Simulation summary

| Formula | Space group | System | Theory | Remark | Result |
|---|---|---|---|---|---|
| monoclinic Ga₂O₃ | - | complex formed by O-site N and a Ga vacancy (NO–VGa), on the Ga site with 4 O neighbours at a mean 1.84 Å and the O site with 3 Ga neighbours at a mean 1.87 Å, net spin 1 μB at charge -1 and 0 μB at charge -2, in a metastable form at charge -1 | HSE06 | one charge is never the lowest (negative U) | configuration-coordinate difference ΔQ between the q = -1 and q = -2 equilibrium geometries 3.58 amu^½ Å; maximum ionic displacement between the -1 and -2 charge states 0.27 angstrom |
| Si | - | complex formed by a substitutional Ga atom and a substitutional Te atom (GaSi–TeSi), net spin 0 μB at charge +1 and 1 μB at charge 0 | DD-r2SCAN | depends on the cell's size | configuration-coordinate difference ΔQ between the q = +1 and q = 0 equilibrium geometries 0.78 amu^½ Å; maximum ionic displacement between the +1 and 0 charge states 0.04 angstrom |
| AlNb₃ | Pm3̄n, No. 223 | self-supporting film (orientation (111), thickness 0.49 nm), 7 atomic layers, both faces Al-terminated, 300 K, current along [1-21] | PBEsol + non-self-consistent spin-orbit coupling on rescaled r2SCAN geometries | not checked against measurements; very sensitive to the Fermi level | Sharvin conductance per unit width 2.72 G₀/nm; ballistic conductance normalised to cross-sectional area 0.436 ×10¹⁵ S/m²; ballistic conductance per unit area relative to bulk 0.463; σ/σ_bulk (same constant τ) 0.414 |
| (W, N) co-doped rutile TiO₂ with 1 W replacing Ti and 2 N replacing O in 16 formula units | - | lowest arrangement found, stress-free, space group Fmm2 | r2SCAN+rVV10 | not checked against measurements | O contribution to the valence band maximum 0.77; N contribution to the valence band maximum 0.14; Ti contribution to the valence band maximum 0.05; normalized projection of the CBM onto Ti atoms 0.94; normalized projection of the CBM onto O atoms 0.05 |
| θ-Al₂O₃ | - | complex formed by O-site N and O-site N (NO–NO), charge +1, spin 1/2, on the O site with 3 Al at a mean 1.79 Å and the O site with 3 Al at a mean 1.79 Å, about C2h symmetry, nucleus: Al with 3 O at 1.73 to 1.76 Å and 1 N at 1.99 Å, 1.99 Å from the atom with the most spin, mean of 4 alike | PBEsol on HSE06 geometries | this charge is never the stable one; the isotropic part lacks core polarization | ²⁷Al isotropic hyperfine coupling constant 46.6 MHz; ²⁷Al dipolar hyperfine coupling b (A_∥ = a_iso + 2b) 7.08 MHz |
| TaBr₅···GeH₂ reactant complex on the gas-phase insertion pathway to Ta(GeH₂Br)Br₄ | - | singlet | PBE0-D3(BJ)//ωB97X-D3(BJ) | not checked against measurements | relative enthalpy at 298 K (vs. separated reactants) -126.7 kJ/mol |
| H interstitial in amorphous Sn-Zn-O (Sn:Zn = 1:2) | - | mean over sites | r²SCAN | a learned potential made the glass; not checked against measurements | minimum activation energy for a single proton jump to another O, charge state +1 0.59 eV |
| amorphous Ga-Zn-O with Ga:Zn = 2:1 | - | O atom (bonded to 2 Ga and 1 Zn at 1.82 to 2.09 Å), defect-free, quenched sample 3 | r²SCAN | such values missed their lab check; a learned potential made the glass | ¹⁷O QCC (C_Q) 5.14 MHz; EFG tensor asymmetry 0.59 |